Simulation summary

| formula | symmetry | functional | calculated direct gap E_g^dir [eV] |
|---|---|---|---|
| Rb2SF6 | R3m | HSE06 hybrid DFT | 5.32 |